Relaxed structures from a DFT study of Si on C's site at the threading edge (a-type) dislocation in SiC (P63mc)

They can include metastable forms and reference structures, such as a clean host or a free molecule. Learned potentials proposed many of the starting structures, and made any amorphous part.

The defect in the dipole's cell (C239Si241), relaxed in r2SCAN:
480
Lattice="13.9724 -16.1839 0.0157 16.7774 16.1839 -0.0009 0 0 10.0766" pbc="T T T"
Si 3.009 -3.26 0.006
Si 8.911 -3.323 0.008
Si 11.856 -3.201 0.007
Si 9.95 -0.523 0.007
Si 16.017 -0.393 0.008
Si 26.503 -0.415 0.013
Si 23.344 -0.339 0.011
Si 4.049 2.112 0.009
Si 7.643 2.098 0.022
Si 9.005 4.91 0.001
Si 16.808 13.055 0
Si 4.811 -0.766 0.076
Si 7.118 -0.799 0.112
Si 19.16 -0.296 0.064
Si 19.632 2.42 0.079
Si 22.737 2.376 0.088
Si 21.176 5.473 0.126
C 5.962 -3.464 1.85
C 14.846 -13.964 1.899
C 10.425 -11.255 1.889
C 13.495 -11.276 1.897
C 16.627 -11.31 1.907
C 8.997 -8.595 1.882
C 12.037 -8.608 1.892
C 15.116 -8.591 1.9
C 18.234 -8.567 1.906
C 21.332 -8.546 1.909
C 7.489 -6 1.876
C 10.506 -5.966 1.886
C 13.532 -5.909 1.894
C 16.62 -5.85 1.898
C 22.902 -5.771 1.905
C 19.763 -5.734 1.911
C 8.914 -3.365 1.883
C 3.025 -3.256 1.887
C 11.856 -3.228 1.895
C 14.889 -3.172 1.897
C 18.024 -3.066 1.903
C 24.619 -3.096 1.907
C 21.39 -2.961 1.894
C 7.308 -0.761 1.935
C 4.683 -0.673 1.926
C 1.838 -0.489 1.875
C 10.038 -0.547 1.886
C 12.969 -0.46 1.89
C 15.974 -0.399 1.895
C 26.533 -0.421 1.901
C 29.592 -0.443 1.898
C 23.437 -0.336 1.895
C 18.951 -0.142 1.882
C 4.103 2.102 1.896
C 7.496 2.056 1.903
C 10.765 2.21 1.893
C 28.52 2.249 1.892
C 13.864 2.296 1.882
C 25.499 2.294 1.878
C 16.828 2.397 1.858
C 22.617 2.446 1.926
C 19.676 2.573 1.911
C 5.817 4.815 1.893
C 8.973 4.882 1.901
C 12.098 4.97 1.89
C 15.15 5.038 1.881
C 24.19 5.023 1.868
C 18.144 5.119 1.864
C 10.469 7.664 1.892
C 13.561 7.695 1.886
C 16.607 7.724 1.88
C 19.643 7.713 1.875
C 22.729 7.665 1.874
C 21.201 10.227 1.875
C 18.174 10.344 1.882
C 12.058 10.377 1.888
C 15.137 10.378 1.884
C 16.818 13.037 1.887
C 13.766 13.058 1.888
C 21.176 5.181 1.953
Si 13.214 -14.859 2.528
Si 11.919 -12.163 2.525
Si 15.017 -12.182 2.524
Si 10.497 -9.495 2.524
Si 13.564 -9.496 2.525
Si 16.67 -9.493 2.526
Si 19.788 -9.511 2.526
Si 9.001 -6.86 2.522
Si 5.952 -6.805 2.523
Si 12.031 -6.842 2.524
Si 15.095 -6.789 2.524
Si 18.216 -6.716 2.527
Si 21.328 -6.687 2.531
Si 7.459 -4.287 2.516
Si 4.452 -4.239 2.515
Si 10.425 -4.216 2.521
Si 13.414 -4.124 2.523
Si 16.512 -4.041 2.525
Si 22.974 -3.952 2.549
Si 26.144 -4.018 2.535
Si 19.727 -3.856 2.54
Si 5.984 -1.764 2.511
Si 8.735 -1.624 2.521
Si 3.195 -1.496 2.534
Si 11.572 -1.443 2.519
Si 14.557 -1.383 2.513
Si 28.006 -1.351 2.533
Si 17.672 -1.268 2.5
Si 24.915 -1.323 2.543
Si 5.702 0.988 2.472
Si 9.274 1.17 2.505
Si 2.37 1.259 2.506
Si 12.426 1.315 2.512
Si 15.454 1.385 2.506
Si 26.933 1.351 2.528
Si 18.353 1.503 2.499
Si 4.207 3.917 2.501
Si 7.416 3.894 2.501
Si 10.587 4.014 2.51
Si 13.675 4.087 2.512
Si 25.646 4.065 2.519
Si 16.69 4.16 2.504
Si 22.658 4.222 2.522
Si 19.659 4.303 2.52
Si 8.928 6.718 2.516
Si 12.035 6.772 2.516
Si 15.099 6.811 2.516
Si 24.23 6.762 2.519
Si 18.124 6.852 2.516
Si 21.18 6.897 2.55
Si 19.662 9.433 2.522
Si 10.484 9.482 2.518
Si 13.589 9.48 2.517
Si 16.639 9.477 2.519
Si 15.26 12.148 2.519
Si 18.269 12.09 2.522
Si 17.065 14.809 2.517
Si 23.958 1.409 2.554
Si 21.095 1.775 2.647
Si 21.902 -1.275 2.657
C 5.962 -1.854 4.327
C 13.264 -14.865 4.426
C 11.941 -12.171 4.42
C 15.035 -12.186 4.423
C 10.504 -9.505 4.415
C 13.572 -9.502 4.421
C 16.676 -9.496 4.428
C 19.791 -9.525 4.434
C 9.003 -6.872 4.405
C 12.029 -6.854 4.415
C 5.948 -6.817 4.401
C 15.091 -6.796 4.424
C 18.217 -6.721 4.434
C 21.329 -6.699 4.438
C 4.446 -4.269 4.387
C 7.459 -4.319 4.391
C 10.42 -4.242 4.404
C 13.392 -4.139 4.418
C 16.493 -4.051 4.429
C 26.17 -4.028 4.434
C 19.735 -3.842 4.444
C 8.759 -1.701 4.4
C 3.239 -1.519 4.407
C 11.527 -1.472 4.414
C 14.5 -1.41 4.41
C 28.068 -1.363 4.425
C 17.595 -1.321 4.395
C 21.989 -1.302 4.402
C 24.993 -1.325 4.427
C 5.652 1.064 4.416
C 9.251 1.172 4.422
C 2.409 1.263 4.416
C 12.373 1.303 4.417
C 26.985 1.341 4.42
C 15.394 1.374 4.411
C 24.007 1.386 4.409
C 18.275 1.542 4.388
C 21.122 1.656 4.383
C 4.211 3.925 4.411
C 7.408 3.866 4.415
C 10.575 4.003 4.414
C 13.657 4.072 4.412
C 25.66 4.053 4.415
C 16.672 4.156 4.405
C 22.672 4.213 4.39
C 19.648 4.281 4.389
C 8.922 6.702 4.419
C 12.033 6.758 4.416
C 15.096 6.801 4.41
C 18.121 6.843 4.402
C 24.233 6.759 4.406
C 21.176 6.883 4.4
C 19.661 9.42 4.398
C 10.493 9.463 4.422
C 13.599 9.47 4.414
C 16.648 9.469 4.406
C 15.287 12.137 4.41
C 18.288 12.078 4.4
C 17.12 14.793 4.411
C 22.989 -3.99 4.457
Si 14.877 -13.97 5.047
Si 10.437 -11.266 5.044
Si 13.508 -11.284 5.044
Si 16.633 -11.315 5.04
Si 8.998 -8.604 5.042
Si 12.039 -8.619 5.043
Si 15.117 -8.598 5.043
Si 18.235 -8.577 5.045
Si 21.331 -8.558 5.047
Si 7.484 -6.022 5.041
Si 10.499 -5.983 5.043
Si 13.52 -5.921 5.043
Si 16.611 -5.859 5.045
Si 19.766 -5.743 5.045
Si 5.957 -3.512 5.045
Si 8.902 -3.421 5.048
Si 3.05 -3.272 5.034
Si 11.825 -3.246 5.042
Si 14.854 -3.186 5.042
Si 18.005 -3.082 5.048
Si 24.651 -3.097 5.05
Si 4.795 -0.692 5.002
Si 12.894 -0.473 5.046
Si 15.862 -0.385 5.044
Si 23.505 -0.365 5.031
Si 26.606 -0.432 5.046
Si 7.488 2.014 5.039
Si 4.104 2.115 5.023
Si 10.74 2.205 5.038
Si 28.555 2.238 5.047
Si 13.824 2.284 5.04
Si 22.62 2.433 4.977
Si 19.703 2.527 4.984
Si 5.816 4.803 5.03
Si 8.965 4.86 5.027
Si 12.088 4.958 5.033
Si 15.139 5.029 5.035
Si 24.196 5.018 5.042
Si 18.144 5.108 5.04
Si 21.175 5.146 4.975
Si 10.473 7.649 5.034
Si 13.564 7.687 5.035
Si 16.611 7.716 5.036
Si 19.644 7.702 5.041
Si 22.724 7.652 5.045
Si 21.199 10.211 5.039
Si 18.185 10.334 5.035
Si 12.073 10.37 5.037
Si 15.153 10.37 5.037
Si 16.852 13.027 5.036
Si 13.803 13.052 5.035
Si 22.917 -5.792 5.055
Si 21.446 -2.949 5.063
Si 7.276 -1.021 5.098
Si 9.962 -0.563 5.063
Si 1.916 -0.499 5.057
Si 29.659 -0.453 5.054
Si 18.655 -0.075 5.114
Si 25.529 2.277 5.052
Si 16.779 2.405 5.052
C 22.671 2.512 6.814
C 19.693 2.553 6.821
C 21.179 5.223 6.82
C 14.867 -13.966 6.941
C 13.502 -11.272 6.933
C 16.626 -11.308 6.936
C 10.436 -11.249 6.93
C 9.004 -8.579 6.923
C 12.039 -8.599 6.929
C 15.116 -8.589 6.936
C 18.234 -8.58 6.944
C 21.333 -8.556 6.947
C 7.489 -5.989 6.914
C 10.497 -5.947 6.924
C 13.523 -5.901 6.933
C 16.615 -5.854 6.941
C 19.755 -5.751 6.945
C 5.956 -3.491 6.906
C 3.042 -3.271 6.904
C 8.875 -3.347 6.913
C 11.819 -3.221 6.925
C 14.864 -3.169 6.932
C 18.008 -3.08 6.942
C 24.604 -3.078 6.947
C 5.135 -0.778 6.875
C 6.775 -0.804 6.888
C 2.037 -0.504 6.938
C 9.806 -0.549 6.939
C 12.868 -0.468 6.931
C 15.904 -0.413 6.923
C 23.555 -0.354 6.915
C 26.604 -0.426 6.937
C 29.68 -0.449 6.941
C 18.944 -0.318 6.893
C 4.106 2.117 6.926
C 7.58 2.09 6.936
C 10.787 2.227 6.933
C 28.546 2.246 6.935
C 13.863 2.293 6.929
C 25.528 2.294 6.934
C 16.846 2.37 6.929
C 5.828 4.794 6.932
C 8.991 4.897 6.923
C 12.105 4.982 6.925
C 15.159 5.036 6.922
C 18.156 5.122 6.92
C 24.201 5.052 6.925
C 10.47 7.674 6.93
C 13.566 7.702 6.925
C 16.611 7.73 6.919
C 19.642 7.727 6.913
C 22.727 7.685 6.917
C 21.198 10.235 6.911
C 18.18 10.35 6.914
C 12.057 10.389 6.93
C 15.146 10.386 6.924
C 16.847 13.039 6.919
C 13.781 13.063 6.924
C 22.885 -5.754 6.955
C 21.32 -2.895 6.964
Si 21.195 3.47 7.253
Si 4.582 -2.486 7.545
Si 22.333 0.841 7.523
Si 20.114 0.904 7.534
Si 19.66 6.008 7.547
Si 16.52 -13.11 7.569
Si 13.358 -13.049 7.567
Si 11.988 -10.37 7.564
Si 15.08 -10.391 7.564
Si 18.226 -10.433 7.566
Si 8.961 -10.315 7.565
Si 7.495 -7.702 7.562
Si 10.522 -7.704 7.563
Si 13.567 -7.693 7.563
Si 16.661 -7.675 7.565
Si 19.777 -7.618 7.566
Si 5.96 -5.174 7.562
Si 8.968 -5.09 7.566
Si 11.97 -5.006 7.562
Si 15.026 -4.97 7.562
Si 18.137 -4.897 7.564
Si 24.491 -4.877 7.568
Si 21.317 -4.79 7.571
Si 7.346 -2.542 7.568
Si 10.251 -2.329 7.563
Si 13.259 -2.259 7.56
Si 16.335 -2.206 7.561
Si 26.256 -2.198 7.567
Si 19.524 -2.09 7.556
Si 23.08 -2.097 7.569
Si 3.757 0.344 7.566
Si 8.089 0.339 7.586
Si 0.561 0.448 7.56
Si 11.23 0.453 7.569
Si 14.284 0.516 7.567
Si 25.158 0.526 7.565
Si 28.209 0.479 7.57
Si 17.273 0.611 7.576
Si 5.836 2.926 7.569
Si 9.118 3.091 7.557
Si 12.267 3.192 7.559
Si 27.078 3.17 7.567
Si 15.301 3.263 7.564
Si 24.129 3.311 7.552
Si 18.246 3.386 7.552
Si 7.386 5.77 7.553
Si 10.517 5.857 7.554
Si 13.609 5.918 7.556
Si 16.637 5.979 7.559
Si 22.708 5.966 7.55
Si 21.188 8.524 7.557
Si 8.905 8.585 7.557
Si 12.02 8.592 7.555
Si 15.094 8.615 7.556
Si 18.135 8.609 7.556
Si 19.727 11.17 7.555
Si 13.633 11.284 7.554
Si 16.701 11.272 7.555
Si 18.423 13.908 7.555
Si 15.379 13.963 7.553
C 8.953 -10.307 9.446
C 7.516 -7.661 9.439
C 5.966 -5.139 9.434
C 8.992 -5.063 9.447
C 4.525 -2.469 9.428
C 7.405 -2.498 9.434
C 3.568 0.373 9.434
C 8.289 0.379 9.441
C 11.344 0.476 9.449
C 17.431 0.606 9.44
C 20.401 0.836 9.417
C 22.037 0.794 9.419
C 15.318 3.282 9.442
C 24.155 3.309 9.427
C 18.226 3.385 9.418
Si 21.201 3.572 9.391
C 13.618 5.931 9.449
C 16.643 5.986 9.441
C 22.754 6.045 9.431
C 19.616 6.089 9.43
C 21.193 8.545 9.44
C 15.087 8.624 9.448
C 18.112 8.642 9.441
C 19.712 11.18 9.445
C 16.677 11.29 9.448
C 18.373 13.921 9.446
C 15.329 13.974 9.448
C 14.435 -15.722 9.46
C 16.494 -13.1 9.472
C 13.33 -13.038 9.461
C 11.978 -10.359 9.456
C 15.071 -10.383 9.466
C 18.227 -10.434 9.473
C 10.528 -7.693 9.451
C 13.57 -7.681 9.46
C 16.665 -7.669 9.467
C 19.775 -7.609 9.473
C 11.989 -4.988 9.457
C 15.044 -4.955 9.461
C 18.148 -4.888 9.467
C 24.478 -4.875 9.469
C 21.316 -4.795 9.476
C 10.305 -2.3 9.452
C 13.313 -2.241 9.457
C 16.387 -2.189 9.462
C 26.208 -2.195 9.468
C 19.576 -2.091 9.481
C 23.031 -2.123 9.473
C 14.384 0.531 9.455
C 25.035 0.537 9.461
C 28.127 0.49 9.462
C 5.84 2.885 9.466
C 9.15 3.108 9.465
C 12.3 3.209 9.455
C 27.067 3.187 9.451
C 7.386 5.772 9.46
C 10.526 5.868 9.458
C 8.904 8.589 9.459
C 12.016 8.599 9.453
C 13.613 11.292 9.451
Si 14.82 -13.96 10.086
Si 13.484 -11.264 10.084
Si 16.611 -11.303 10.086
Si 10.422 -11.237 10.081
Si 9.001 -8.568 10.08
Si 12.037 -8.59 10.082
Si 15.112 -8.582 10.082
Si 18.233 -8.576 10.084
Si 21.332 -8.548 10.087
Si 7.497 -5.952 10.081
Si 10.508 -5.938 10.081
Si 13.535 -5.889 10.081
Si 16.624 -5.845 10.08
Si 19.755 -5.753 10.087
Si 22.886 -5.752 10.084
Si 5.957 -3.424 10.064
Si 14.901 -3.152 10.08
Si 18.041 -3.068 10.08
Si 24.579 -3.074 10.087
Si 21.324 -2.936 10.073
Si 1.906 -0.492 10.068
Si 12.96 -0.449 10.082
Si 29.595 -0.439 10.088
Si 10.837 2.241 10.079
Si 13.906 2.309 10.074
Si 25.511 2.306 10.073
Si 28.508 2.255 10.084
Si 16.87 2.382 10.057
Si 5.827 4.794 10.07
Si 12.122 4.995 10.074
Si 24.183 5.049 10.069
Si 15.172 5.051 10.072
Si 18.175 5.125 10.066
Si 10.474 7.682 10.073
Si 13.566 7.713 10.073
Si 16.61 7.738 10.074
Si 22.755 7.736 10.074
Si 19.621 7.783 10.074
Si 21.202 10.263 10.078
Si 12.047 10.397 10.072
Si 15.132 10.396 10.074
Si 18.161 10.369 10.078
Si 13.746 13.074 10.074

The defect in the dipole's cell (C239Si241), relaxed in r2SCAN:
480
Lattice="13.9724 -16.1839 0.0157 16.7774 16.1839 -0.0009 0 0 10.0766" pbc="T T T"
Si 3.018 -3.259 0.005
Si 8.909 -3.34 0.008
Si 11.857 -3.206 0.008
Si 9.949 -0.54 0.009
Si 16.022 -0.391 0.008
Si 26.488 -0.381 0.014
Si 23.336 -0.292 0.02
Si 4.047 2.119 0.009
Si 7.637 2.091 0.023
Si 10.833 2.215 0.004
Si 8.991 4.902 0.002
Si 21.197 5.187 0.009
Si 4.819 -0.765 0.075
Si 7.124 -0.809 0.113
Si 19.168 -0.256 0.071
Si 13.344 7.587 0.088
Si 16.819 7.613 0.085
Si 15.146 10.654 0.088
C 19.719 2.594 1.844
C 14.839 -13.956 1.9
C 13.493 -11.27 1.898
C 16.622 -11.304 1.908
C 10.427 -11.249 1.89
C 9.003 -8.594 1.883
C 12.04 -8.606 1.892
C 15.115 -8.585 1.9
C 18.227 -8.562 1.907
C 21.318 -8.544 1.91
C 7.487 -6.012 1.876
C 10.509 -5.969 1.886
C 13.533 -5.906 1.895
C 16.62 -5.842 1.899
C 22.896 -5.763 1.906
C 19.76 -5.726 1.912
C 5.964 -3.467 1.85
C 8.916 -3.381 1.882
C 3.03 -3.254 1.887
C 11.858 -3.232 1.896
C 14.891 -3.168 1.897
C 18.026 -3.053 1.903
C 24.613 -3.078 1.908
C 21.385 -2.947 1.894
C 7.323 -0.775 1.932
C 4.69 -0.669 1.927
C 10.042 -0.561 1.886
C 1.845 -0.478 1.876
C 12.973 -0.464 1.89
C 15.981 -0.396 1.895
C 26.524 -0.4 1.902
C 29.592 -0.43 1.9
C 23.424 -0.311 1.903
C 18.966 -0.13 1.89
C 7.482 2.049 1.904
C 4.093 2.11 1.897
C 10.758 2.194 1.894
C 13.874 2.291 1.883
C 25.484 2.309 1.883
C 28.509 2.259 1.893
C 16.85 2.398 1.864
C 22.593 2.485 1.856
C 5.808 4.817 1.894
C 8.961 4.875 1.902
C 12.084 4.951 1.89
C 15.153 5.032 1.877
C 24.198 5.03 1.877
C 18.159 5.106 1.872
C 21.187 5.133 1.881
C 22.734 7.648 1.878
C 10.445 7.66 1.893
C 16.646 7.701 1.942
C 19.668 7.692 1.878
C 21.205 10.22 1.874
C 18.183 10.339 1.877
C 12.051 10.387 1.883
C 15.139 10.433 1.948
C 13.76 13.086 1.887
C 16.828 13.056 1.887
C 13.512 7.668 1.951
Si 13.206 -14.848 2.529
Si 11.918 -12.156 2.526
Si 15.014 -12.176 2.525
Si 10.502 -9.491 2.525
Si 13.565 -9.491 2.527
Si 16.666 -9.488 2.527
Si 19.778 -9.509 2.528
Si 9.004 -6.861 2.523
Si 5.951 -6.82 2.522
Si 12.034 -6.84 2.525
Si 15.097 -6.783 2.525
Si 18.214 -6.71 2.528
Si 21.322 -6.682 2.532
Si 7.458 -4.298 2.515
Si 4.455 -4.245 2.514
Si 10.429 -4.222 2.521
Si 13.417 -4.122 2.524
Si 16.515 -4.032 2.524
Si 26.14 -4.002 2.534
Si 22.97 -3.94 2.549
Si 19.725 -3.846 2.541
Si 5.991 -1.764 2.511
Si 8.742 -1.642 2.52
Si 3.2 -1.491 2.534
Si 11.577 -1.448 2.52
Si 14.563 -1.379 2.513
Si 17.68 -1.253 2.5
Si 24.905 -1.301 2.545
Si 27.999 -1.326 2.535
Si 5.68 1.002 2.476
Si 9.264 1.151 2.505
Si 2.364 1.268 2.507
Si 12.432 1.309 2.512
Si 15.472 1.386 2.506
Si 23.926 1.447 2.535
Si 26.919 1.367 2.53
Si 18.397 1.53 2.481
Si 4.199 3.923 2.503
Si 7.404 3.889 2.502
Si 10.575 3.997 2.512
Si 13.674 4.081 2.512
Si 25.649 4.075 2.524
Si 16.699 4.16 2.507
Si 22.665 4.227 2.53
Si 19.678 4.294 2.528
Si 8.908 6.714 2.519
Si 11.991 6.746 2.542
Si 15.096 6.8 2.514
Si 18.161 6.829 2.543
Si 21.195 6.846 2.525
Si 24.24 6.764 2.524
Si 19.671 9.417 2.519
Si 10.475 9.484 2.518
Si 13.577 9.489 2.514
Si 16.648 9.484 2.516
Si 18.273 12.092 2.52
Si 15.261 12.199 2.544
Si 17.07 14.826 2.519
Si 21.11 1.817 2.65
Si 21.886 -1.258 2.659
C 5.964 -1.855 4.327
C 13.257 -14.854 4.427
C 11.942 -12.163 4.421
C 15.033 -12.18 4.424
C 10.51 -9.5 4.416
C 13.574 -9.497 4.422
C 16.673 -9.491 4.429
C 19.782 -9.523 4.435
C 9.006 -6.871 4.406
C 12.033 -6.852 4.416
C 5.946 -6.83 4.402
C 15.093 -6.791 4.425
C 18.216 -6.716 4.434
C 21.325 -6.696 4.439
C 4.447 -4.274 4.387
C 7.457 -4.328 4.391
C 10.424 -4.246 4.404
C 13.396 -4.136 4.418
C 16.497 -4.041 4.429
C 26.167 -4.016 4.436
C 19.735 -3.834 4.444
C 8.764 -1.716 4.4
C 3.241 -1.516 4.409
C 11.532 -1.474 4.414
C 14.506 -1.406 4.411
C 17.603 -1.305 4.396
C 21.976 -1.288 4.406
C 24.984 -1.306 4.429
C 28.062 -1.341 4.426
C 5.639 1.068 4.418
C 9.245 1.159 4.423
C 2.405 1.27 4.417
C 12.379 1.301 4.418
C 15.41 1.377 4.412
C 23.978 1.422 4.413
C 26.974 1.356 4.421
C 18.314 1.571 4.394
C 21.133 1.674 4.387
C 4.204 3.93 4.412
C 7.398 3.86 4.415
C 10.563 3.989 4.415
C 13.655 4.071 4.414
C 25.666 4.063 4.417
C 16.676 4.159 4.408
C 22.68 4.217 4.405
C 19.663 4.276 4.403
C 8.905 6.698 4.42
C 11.993 6.735 4.417
C 15.093 6.797 4.401
C 18.152 6.825 4.403
C 21.189 6.836 4.401
C 24.244 6.761 4.407
C 19.665 9.406 4.4
C 10.488 9.464 4.423
C 13.592 9.476 4.404
C 16.65 9.474 4.397
C 18.289 12.078 4.401
C 15.29 12.184 4.411
C 17.123 14.808 4.413
C 22.986 -3.981 4.457
Si 14.872 -13.963 5.048
Si 10.441 -11.259 5.046
Si 13.508 -11.278 5.045
Si 16.629 -11.31 5.041
Si 9.005 -8.601 5.044
Si 12.043 -8.615 5.045
Si 15.117 -8.592 5.044
Si 18.23 -8.573 5.046
Si 21.32 -8.557 5.049
Si 7.482 -6.031 5.042
Si 10.502 -5.984 5.044
Si 13.523 -5.917 5.044
Si 16.612 -5.851 5.046
Si 19.764 -5.737 5.045
Si 5.958 -3.517 5.045
Si 8.903 -3.433 5.049
Si 3.052 -3.272 5.035
Si 11.827 -3.248 5.042
Si 14.857 -3.181 5.043
Si 18.008 -3.071 5.048
Si 4.8 -0.69 5.002
Si 12.898 -0.474 5.047
Si 15.871 -0.381 5.046
Si 26.598 -0.413 5.047
Si 23.493 -0.344 5.027
Si 7.478 2.007 5.04
Si 4.097 2.12 5.024
Si 10.735 2.193 5.038
Si 28.548 2.248 5.049
Si 13.832 2.282 5.041
Si 25.518 2.292 5.049
Si 16.796 2.409 5.049
Si 19.737 2.544 5.037
Si 22.601 2.46 5.032
Si 5.809 4.804 5.032
Si 8.954 4.853 5.028
Si 12.074 4.943 5.038
Si 15.139 5.03 5.037
Si 24.206 5.026 5.044
Si 18.155 5.1 5.045
Si 21.185 5.112 5.033
Si 10.453 7.644 5.038
Si 22.727 7.636 5.041
Si 13.532 7.671 4.99
Si 16.635 7.702 4.993
Si 19.665 7.682 5.042
Si 21.201 10.204 5.04
Si 18.189 10.329 5.036
Si 12.07 10.376 5.037
Si 15.153 10.407 4.991
Si 16.86 13.044 5.039
Si 13.799 13.076 5.04
Si 22.913 -5.786 5.055
Si 24.646 -3.083 5.051
Si 21.443 -2.939 5.064
Si 7.285 -1.037 5.1
Si 9.963 -0.574 5.063
Si 1.92 -0.49 5.057
Si 29.658 -0.44 5.054
Si 18.675 -0.061 5.106
C 14.863 -13.959 6.942
C 13.502 -11.267 6.934
C 16.623 -11.304 6.937
C 10.439 -11.244 6.931
C 9.01 -8.577 6.923
C 12.042 -8.596 6.931
C 15.115 -8.584 6.937
C 18.229 -8.576 6.944
C 21.322 -8.554 6.947
C 7.487 -5.999 6.916
C 10.499 -5.949 6.925
C 13.524 -5.898 6.933
C 16.616 -5.847 6.942
C 19.752 -5.744 6.946
C 5.957 -3.496 6.905
C 8.875 -3.357 6.913
C 3.045 -3.272 6.905
C 11.82 -3.223 6.926
C 14.865 -3.166 6.933
C 18.009 -3.07 6.943
C 24.6 -3.065 6.949
C 5.139 -0.779 6.875
C 6.778 -0.81 6.887
C 9.806 -0.559 6.939
C 2.042 -0.496 6.938
C 12.87 -0.471 6.931
C 15.908 -0.411 6.925
C 26.6 -0.408 6.938
C 29.681 -0.437 6.942
C 18.946 -0.307 6.89
C 23.556 -0.338 6.913
C 4.102 2.12 6.927
C 7.575 2.085 6.937
C 10.784 2.216 6.933
C 13.87 2.29 6.931
C 25.518 2.307 6.933
C 28.54 2.255 6.937
C 16.861 2.37 6.929
C 22.633 2.546 6.896
C 19.743 2.579 6.898
C 5.821 4.796 6.932
C 8.981 4.891 6.923
C 12.094 4.968 6.927
C 15.159 5.036 6.928
C 18.164 5.114 6.918
C 24.21 5.059 6.921
C 21.187 5.172 6.901
C 10.451 7.672 6.93
C 13.522 7.679 6.855
C 16.649 7.708 6.851
C 19.659 7.711 6.914
C 22.731 7.671 6.915
C 21.2 10.227 6.913
C 18.182 10.343 6.92
C 12.055 10.394 6.936
C 15.145 10.436 6.853
C 13.777 13.085 6.926
C 16.854 13.053 6.919
C 22.88 -5.747 6.956
C 21.318 -2.884 6.965
Si 15.09 8.617 7.291
Si 4.585 -2.487 7.546
Si 22.334 0.844 7.535
Si 20.122 0.899 7.545
Si 21.198 3.478 7.549
Si 13.596 5.912 7.548
Si 12.004 8.587 7.548
Si 18.15 8.592 7.548
Si 13.635 11.303 7.548
Si 16.704 11.284 7.546
Si 16.516 -13.105 7.57
Si 13.353 -13.043 7.568
Si 11.989 -10.366 7.565
Si 15.079 -10.386 7.566
Si 18.222 -10.429 7.567
Si 8.966 -10.311 7.566
Si 7.495 -7.712 7.563
Si 10.525 -7.703 7.565
Si 13.567 -7.689 7.564
Si 16.659 -7.669 7.566
Si 19.769 -7.612 7.567
Si 22.862 -7.595 7.574
Si 5.961 -5.18 7.563
Si 8.966 -5.1 7.567
Si 11.971 -5.007 7.563
Si 15.026 -4.966 7.563
Si 18.137 -4.888 7.564
Si 24.486 -4.866 7.57
Si 21.314 -4.779 7.572
Si 7.348 -2.55 7.569
Si 10.25 -2.338 7.564
Si 13.26 -2.26 7.561
Si 16.335 -2.201 7.562
Si 26.25 -2.177 7.568
Si 19.524 -2.077 7.555
Si 23.076 -2.08 7.569
Si 3.761 0.348 7.566
Si 8.09 0.334 7.586
Si 11.229 0.442 7.569
Si 0.562 0.456 7.561
Si 14.288 0.512 7.568
Si 25.154 0.543 7.567
Si 28.207 0.489 7.571
Si 17.279 0.611 7.578
Si 5.831 2.927 7.569
Si 9.113 3.085 7.558
Si 12.266 3.179 7.561
Si 27.07 3.177 7.567
Si 15.312 3.26 7.566
Si 24.128 3.328 7.56
Si 18.257 3.385 7.56
Si 7.377 5.77 7.554
Si 10.506 5.851 7.554
Si 16.648 5.975 7.551
Si 19.666 5.994 7.559
Si 22.719 5.958 7.561
Si 21.2 8.514 7.559
Si 19.732 11.166 7.557
Si 18.432 13.918 7.555
Si 15.383 13.976 7.554
C 8.955 -10.305 9.447
C 7.505 -7.695 9.442
C 5.969 -5.146 9.434
C 8.985 -5.083 9.448
C 4.533 -2.47 9.429
C 7.409 -2.507 9.432
C 3.578 0.38 9.435
C 8.291 0.372 9.441
C 11.341 0.456 9.449
C 17.442 0.604 9.443
C 20.413 0.885 9.429
C 22.041 0.854 9.428
C 15.355 3.266 9.444
C 24.094 3.333 9.433
C 18.308 3.363 9.423
C 21.203 3.525 9.416
C 13.579 5.864 9.447
C 16.694 5.914 9.439
C 19.676 6.007 9.439
C 22.725 5.976 9.438
C 21.23 8.529 9.439
C 18.214 8.603 9.441
C 19.724 11.176 9.445
C 13.579 11.375 9.449
C 16.73 11.355 9.446
C 15.334 13.993 9.45
C 18.397 13.95 9.446
C 14.438 -15.712 9.461
C 16.487 -13.095 9.473
C 13.315 -13.031 9.463
C 11.975 -10.357 9.457
C 15.068 -10.378 9.466
C 18.22 -10.429 9.474
C 10.529 -7.695 9.451
C 13.569 -7.678 9.461
C 16.66 -7.661 9.467
C 19.759 -7.601 9.474
C 22.834 -7.587 9.475
C 11.988 -4.991 9.457
C 15.043 -4.951 9.461
C 18.147 -4.873 9.468
C 24.466 -4.855 9.471
C 21.308 -4.777 9.477
C 10.302 -2.316 9.452
C 13.312 -2.244 9.458
C 16.386 -2.185 9.463
C 19.577 -2.057 9.48
C 23.019 -2.083 9.475
C 26.186 -2.147 9.468
C 14.388 0.524 9.455
C 28.121 0.503 9.463
C 25.02 0.566 9.464
C 5.834 2.888 9.467
C 9.145 3.099 9.466
C 12.298 3.172 9.455
C 27.031 3.192 9.453
C 7.375 5.773 9.461
C 10.509 5.858 9.459
C 11.924 8.597 9.452
Si 15.076 8.634 9.451
Si 14.811 -13.952 10.087
Si 13.481 -11.259 10.085
Si 16.606 -11.298 10.087
Si 10.418 -11.234 10.083
Si 9.005 -8.571 10.082
Si 12.037 -8.589 10.083
Si 15.11 -8.577 10.084
Si 18.223 -8.57 10.085
Si 21.307 -8.544 10.088
Si 7.49 -5.977 10.081
Si 10.508 -5.942 10.082
Si 13.535 -5.887 10.082
Si 16.624 -5.835 10.081
Si 19.749 -5.741 10.088
Si 22.873 -5.739 10.084
Si 5.961 -3.431 10.065
Si 14.901 -3.149 10.081
Si 18.042 -3.049 10.08
Si 24.567 -3.045 10.087
Si 21.318 -2.911 10.073
Si 1.918 -0.473 10.069
Si 12.962 -0.455 10.082
Si 29.594 -0.42 10.089
Si 13.927 2.298 10.075
Si 25.458 2.323 10.081
Si 28.486 2.265 10.085
Si 16.929 2.373 10.065
Si 22.569 2.53 10.063
Si 19.825 2.555 10.061
Si 5.819 4.796 10.071
Si 12.095 4.944 10.073
Si 15.18 5.038 10.07
Si 18.212 5.08 10.072
Si 24.191 5.056 10.077
Si 10.411 7.681 10.072
Si 19.704 7.722 10.077
Si 22.748 7.682 10.08
Si 21.211 10.249 10.078
Si 12.036 10.41 10.069
Si 18.18 10.352 10.073
Si 13.721 13.135 10.072
Si 16.839 13.103 10.076
